Compound; Symmetry; Case; Theory; Remark; Direction-averaged in-plane stress σ_ip (positive for tension) [GPa]
Cu6In3Al2GaO12; P-31m, trigonal; under biaxial strain of +2% in the (0001) plane, other dimensions fixed; PBE; doubtful; 5.118